Simulation summary

monoclinic Cd1 Cl4 S2 Sn2 Zn1 (space group No. 12); r2SCAN+rVV10; mh* (harmonic average over directions): 1.557 m0; ΔE_mix vs. Cmcm CdSnSCl2 and Cmcm ZnSnSCl2: -2.645 meV atom⁻¹
tetragonal Ca2 Mn1 Pd9 (space group No. 123), V_Pd[0] (site 3 of 4), 24-atom cell, chemical potentials of the pure elements; r2SCAN; defect formation enthalpy ΔHf: 1.08 eV
trigonal potassium hexahydridosilicate; HISS; calculated direct band gap: 3.517 eV
Nb3V2C2N3 (space group P3m1), neutral N vacancy (next to 6 Nb), 40-atom cell; PBEsol; mean density of states in a window of roughly ±0.4 eV centred on EF: 0.497 states/eV per atom